compound  space group  functional  MAE/V [MJ/m³]  magneto-crystalline anisotropy energy E_MCA [meV per magnetic atom]
V₂NbS₆  C2/m  r²SCAN with spin–orbit coupling  0.0065  0.0035